crystal  case  method  remark  E_form (ref. H2(g)) [eV]  weakening of adsorption relative to the clean surface (positive if weaker) [eV]
H adatom on Ir(111) precovered with 7.8 Cl atoms per nm²  1.03 nm² cell  rev-vdW-DF2  this method missed its lab check on clean surfaces; the search may have missed a lower arrangement of the layer  -0.16  0.34